Simulation summary

compound; system; functional; remark; result
gaseous BiF2⁻; triplet, anion of: bismuth difluoride; ωB97X-D3(BJ); a ground state's spin is unsure; "Hirshfeld charge q(Bi) 0.00 e; Hirshfeld charge on each F atom -0.50 e; Hirshfeld spin population ρ_spin(Bi) 1.84; unpaired spin population on each fluorine from Hirshfeld analysis 0.08"
gaseous Bi(SiH3)3⁺; doublet, cation of: tris(silyl)bismuth; ωB97X-D3(BJ); -; "Hirshfeld charge q(Bi) 0.29 e; Hirshfeld charge on each silyl ligand 0.24 e; Hirshfeld spin population ρ_spin(Bi) 0.74; Hirshfeld spin population on each silyl ligand 0.09"
gaseous Bi(OH)2⁻; singlet, anion of: dihydroxobismuth; ωB97X-D3(BJ); -; "Hirshfeld charge q(Bi) -0.26 e; net Hirshfeld charge per coordinated OH group -0.37 e"
gaseous BiPh⁻; doublet, anion of: phenylbismuth; ωB97X-D3(BJ); -; "Hirshfeld charge q(Bi) -0.54 e; Hirshfeld charge on the phenyl ligand -0.46 e; Hirshfeld spin population ρ_spin(Bi) 0.90; Hirshfeld spin population on the phenyl ligand 0.10"
gaseous BiS⁺; singlet, cation of: bismuth monosulfide; ωB97X-D3(BJ); -; "Hirshfeld charge q(Bi) 0.95 e; Hirshfeld charge q(S) 0.05 e"
gaseous Bi(OMe)3⁻; doublet, anion of: trimethoxobismuth; ωB97X-D3(BJ); -; "Hirshfeld charge q(Bi) 0.36 e; algebraically smallest sum of Hirshfeld atomic charges over one CH₃O ligand -0.50 e; maximum methoxo ligand charge (Hirshfeld) -0.36 e; Hirshfeld spin population ρ_spin(Bi) 0.80; minimum Hirshfeld α − β electron population of a single OMe ligand 0.06; maximum Hirshfeld α − β electron population of a single OMe ligand 0.08"
gaseous BiH2; name: bismuth dihydride; ωB97X-D3(BJ); -; "Hirshfeld charge q(Bi) 0.15 e; Hirshfeld charge on each H atom -0.07 e; Hirshfeld spin population ρ_spin(Bi) 0.97; unpaired spin population on each hydrogen from Hirshfeld analysis 0.01"
gaseous Bi(OH); name: hydroxobismuth; ωB97X-D3(BJ); -; "Hirshfeld charge q(Bi) 0.23 e; Hirshfeld charge of the hydroxo ligand -0.24 e; Hirshfeld spin population ρ_spin(Bi) 1.87; Hirshfeld ρs(OH ligand) 0.13"
gaseous Bi(NH2)⁺; doublet, cation of: amidobismuth; ωB97X-D3(BJ); -; "Hirshfeld charge q(Bi) 0.91 e; sum of Hirshfeld atomic charges in the amido ligand 0.09 e; Hirshfeld spin population ρ_spin(Bi) 0.98; amido ligand spin population (Hirshfeld) 0.02"
gaseous BiH2⁺; singlet, cation of: bismuth dihydride; ωB97X-D3(BJ); -; "Hirshfeld charge q(Bi) 0.98 e; Hirshfeld charge on each H atom 0.01 e"
gaseous Bi(NH2); name: amidobismuth; ωB97X-D3(BJ); -; "Hirshfeld charge q(Bi) 0.17 e; sum of Hirshfeld atomic charges in the amido ligand -0.17 e; Hirshfeld spin population ρ_spin(Bi) 1.85; amido ligand spin population (Hirshfeld) 0.15"
gaseous Bi(OMe)2⁺; singlet, cation of: dimethoxobismuth; ωB97X-D3(BJ); -; "Hirshfeld charge q(Bi) 1.08 e; Hirshfeld charge per OMe ligand -0.04 e"
gaseous BiBr⁻; doublet, anion of: bismuth monobromide; ωB97X-D3(BJ); -; "Hirshfeld charge q(Bi) -0.56 e; Hirshfeld charge q(Br) -0.44 e; Hirshfeld spin population ρ_spin(Bi) 0.95; Hirshfeld spin population ρ_spin(Br) 0.05"
gaseous Bi(OMe)3⁺; doublet, cation of: trimethoxobismuth; ωB97X-D3(BJ); -; "Hirshfeld charge q(Bi) 0.92 e; algebraically smallest sum of Hirshfeld atomic charges over one CH₃O ligand -0.11 e; maximum methoxo ligand charge (Hirshfeld) 0.29 e; Hirshfeld spin population ρ_spin(Bi) 0.01; minimum Hirshfeld α − β electron population of a single OMe ligand 0.00; maximum Hirshfeld α − β electron population of a single OMe ligand 0.98"
gaseous Bi(OH)3; name: trihydroxobismuth; ωB97X-D3(BJ); -; "Hirshfeld charge q(Bi) 0.73 e; net Hirshfeld charge per coordinated OH group -0.24 e"
gaseous BiH3; name: bismuth trihydride; ωB97X-D3(BJ); -; "Hirshfeld charge q(Bi) 0.20 e; Hirshfeld charge on each H atom -0.07 e"